Simulation summary

## a 5-atom Au cluster on bare α-Al2O3(0001), lowest form found, unreacted with the surface
r2SCAN+rVV10 results
remark: this method missed its lab check; the flat form isn't level
−E_form per atom of the adsorbed cluster, relative to isolated adatoms (positive = stable): 1.32 eV
dissociation energy for loss of one atom as an isolated adatom: 1.33 eV
excess energy per atom relative to the bulk metal: 1.27 eV
cluster binding energy per atom with respect to atoms in vacuum (> 0 if bound): 2.55 eV
fragmentation energy into adsorbed clusters of 3 and 2 atoms: 1.06 eV